Calculated properties

## cubic LiIn7 in Fm-3m
SevenNet-l3i5 (machine-learned potential) results
vL (polycrystal): 2.283 km/s
vt (polycrystal): 0.427 km/s
elastic-constant Debye temperature TD: 49.08 K

## monoclinic ZrVSi2O7 in C2, spins alternating (010) planes
PBEsol results
V/N: 12 Å³/atom

## orthorhombic Ta2Ag in Fmmm
MACE-MPA-0 (machine-learned potential) results
lowest q = 0 optical phonon frequency ν_opt (minus sign if imaginary): 61.90 1/cm

## trigonal Fe2Sn in P-3m1, no spin
HSE06 results
remark: doubtful: it includes the strain energy of another functional's geometry
ΔE relative to the FM-initialized calculation: 1398 meV per Fe atom

## tetragonal Rb2CaCl2Br2 in I4/mmm
PBEsol results
V/N: 34 Å³/atom

## monoclinic Ga2SSe2 in C2/m
GW (G0W0 from r2SCAN) results
computed VBM–CBM gap: 1.1 eV

## orthorhombic TiNbRu3Al3 in Pmm2
HSE06 results
electronic DOS in a window of about ±0.2 eV centered on the Fermi energy: 0.444 states/eV per atom

## hexagonal CaLiP in P63/mmc
PBEsol results
elastic-constant Debye temperature TD: 542.0 K

## cubic UAs in Fm-3m
PBEsol+SOC results
electronic DOS in a window of about ±0.2 eV centered on the Fermi energy: 3.224 states/eV per atom
maximum spin magnetic moment on a single atom: 1.562 Bohr magnetons
maximum absolute local orbital moment: 2.396 Bohr magnetons
energy relative to the Pm-3m phase: -150.7 meV per atom
experiment: ordered moment = 2.2 μB (for U)

## tetragonal CoPtNi2Si4 in I4mm
HSE06 results
computed VBM–CBM gap: 0.0 eV

## orthorhombic MnFe3Al2 in Cmmm, at 8 GPa
LDA results
electronic DOS in a window of about ±0.2 eV centered on the Fermi energy: 1.001 states/eV per atom
spin polarization P close to the Fermi level: 39.59 %
maximum spin magnetic moment on a single atom: 1.310 Bohr magnetons

## orthorhombic Hf2ZrTaW4Si4 in Amm2
optB88-vdW results
electronic DOS in a window of about ±0.4 eV centered on the Fermi energy: 0.689 states/eV per atom

## ZnCd5S2Te4 in P3m1
PET-OMat-S (machine-learned potential) results
lowest q = 0 optical phonon frequency ν_opt (minus sign if imaginary): 18.60 1/cm

## InScB2N4 in I-42m
LDA results
computed VBM–CBM gap: 2.1 eV

## trigonal Mg2In2S3Te2 in P-3m1
rev-vdW-DF2 results
V/N: 26 Å³/atom

## Co2Ni12CuAg in Cmmm
PBEsol results
magnetic moment: 0.6 μB per atom